First-principles data

Calculations on Ag substituting for Au (next to 1 Au, 4 Bi, 4 Cu and 1 Sn) in Au2Cu2SnBi (I4mm) (1 in 10) with PET-OMat-S (machine-learned potential) yield a ΔE$_{sub}$ of 0.38 eV.

With PBEsol+SOC, we obtain for a (110)-oriented tetragonal RhMnHf$_{2}$ surface (P4/mmm) (film 4.5 angstroms in thickness) a surface energy γ of 2.15 J m-2.